reaction 2 MoH2Cp2(g) + 15/16 (CH3)2NNH2(g) → Mo2N(s) + 67/16 CpH(g) + 15/16 CH4(g) + 7/8 NH3(g) / RPBE//rev-vdW-DF2 (remark: this method missed its lab check, putting depositions too far uphill) / reaction energy (electronic): -2.32 eV / ΔG at 200 °C with each gas at 1 bar: -4.76 eV / ΔG at 300 °C with each gas at 1 bar: -5.27 eV / ΔG at 400 °C with each gas at 1 bar: -5.77 eV
reaction Co(tmeda)Cl2(g) + SiH4(g) → Co(s) + CH3N(CH3)CHCHN(CH3)CH3(g) + SiCl2(g) + 3 H2(g), tmeda: tetramethylethylenediamine / r²SCAN+rVV10//rev-vdW-DF2 (remark: this method missed its lab check, putting depositions too far uphill) / reaction energy (electronic): 2.77 eV / ΔG at 200 °C with each gas at 1 bar: 0.42 eV / ΔG at 300 °C with each gas at 1 bar: 0.01 eV / ΔG at 400 °C with each gas at 1 bar: -0.40 eV
the reaction Sc(Me-amd)Cp2(g) + 1/3 Si3H8(g) → ScSi(s) + 2 CpH(g) + C2H4(g) + 2 HCN(g) + 11/6 H2(g), Me-amd: N,N'-dimethylacetamidinate / optB88-vdW//rev-vdW-DF2 (remark: this method missed its lab check, putting depositions too far uphill) / reaction energy (electronic): 6.40 eV / ΔG at 200 °C with each gas at 1 bar: 2.20 eV / ΔG at 300 °C with each gas at 1 bar: 1.43 eV / ΔG at 400 °C with each gas at 1 bar: 0.67 eV
reaction MoI4(g) + 12 SiH2Cl2(g) → MoSi2(s) + 8 SiHCl3(g) + 2 SiI2(g) + 8 H2(g) / r²SCAN+rVV10//rev-vdW-DF2 (remark: this method missed its lab check, putting depositions too far uphill) / reaction energy (electronic): -0.45 eV / ΔG at 200 °C with each gas at 1 bar: -3.00 eV / ΔG at 300 °C with each gas at 1 bar: -3.44 eV / ΔG at 400 °C with each gas at 1 bar: -3.91 eV